r2SCAN+U run on KNpO5C in P63/mmc finished: largest spin moment within a sphere = 1.55 μB
r2SCAN run on VTi2Te4 in Cm finished: largest spin moment within a sphere = 2.33 μB